Calculated properties

In3AlSb4 in I-42m | r2SCAN+rVV10 | formation energy from the elements: -0.21 eV/atom
InGa₃N₄ in P4̄3m, #215 | r²SCAN | formation energy from the elements: -0.46 eV/atom